DFT results

We ran r²SCAN+rVV10 on AlB3N4 [Pm] (-1.5% uniaxial strain along [001]) and found that its maximum first-shell bond length around nitrogen is 1.626 Å and its average Poisson strain is 0.120 %.

We ran r²SCAN+rVV10 on Pt₃PdSi₂ [#8] and found that its volume is 15.2 A^3/atom.

When W₂CoPt [#25] is calculated with DFT-HSE06, the formation energy is 0.14 eV/atom.

We ran WC on InAl₂As₃ [#44] and found that its calculated direct band gap is 0.967 eV.